At the r2SCAN+rVV10 level, a-(In₂O₃)₀.₆₇(Ga₂O₃)₀.₂₁₇(SnO₂)₀.₁₁₃ (remark: a learned potential made the glass) shows a mass density ρm of 6.583 g/cm³, an elastic modulus of 111 GPa, an average cation coordination of 5.41, an average bond distance of 2.102 angstrom and a formation energy of -1.83 eV per atom.
At the r2SCAN with HSE06's shift level, a-La₀.₅₆Hf₀.₄₄O₁.₄₀₅N₀.₂₁ (remark: a learned potential made the glass) shows a calculated Tauc gap of 3.83 eV and a refractive index at 633 nm of 2.162.
According to a learned potential, a-Si₀.₄₃La₀.₃₅Ta₀.₂₂O₁.₀₉₂N₀.₅₆₂ has a ρ_mass of 5.522 g/cm³, a total atomic number density of 70.13 atoms/nm³ and a mean coordination of the cations of 5.478.
According to r2SCAN+rVV10, amorphous In74Al13Hf13 oxide (remark: a learned potential made the glass) has a mass density ρm of 6.832 g/cm³, an elastic modulus of 119 GPa, an average cation coordination of 5.56, an average bond distance of 2.113 angstrom and a formation energy of -2.24 eV per atom.
According to r2SCAN with HSE06's shift, a-Si₀.₄₂Al₀.₃B₀.₂₈O₁.₃₅₂N₀.₂₃₉ (remark: a learned potential made the glass) has a calculated Tauc gap of 6.00 eV and a refractive index at 633 nm of 1.570.
At the DFT (r2SCAN) level, a-(HfO₂)₀.₆₄(MgO)₀.₃₆ (remark: a learned potential made the glass) shows a static dielectric constant of 16.0.
According to r2SCAN with HSE06's shift, a-(SiO₂)₀.₅₉₄(B₂O₃)₀.₁₄₃(ZrO₂)₀.₂₆₃ (remark: a learned potential made the glass) has a calculated Tauc gap of 6.01 eV and a refractive index at 633 nm of 1.642.
At the DFT (r2SCAN) level, a-(Nb₂O₅)₀.₅₀₈(SiO₂)₀.₃₈₇(La₂O₃)₀.₁₀₅ (remark: a learned potential made the glass) shows a static dielectric constant of 16.0.